r2SCAN on HSE06 geometries predicts that Pt_i in 4H-silicon carbide (4H polytype, charge -1, spin 1/2, about C1 symmetry, nucleus: C with 4 Si at 1.81 to 1.89 Å, 1.81 Å from the atom with the most spin) (remark: in a test radical the isotropic part was over 25% off the all-electron value) has a ¹³C isotropic hyperfine parameter a_iso of 35.5 MHz and a b(¹³C) (where A∥ = a + 2b) of 4.33 MHz.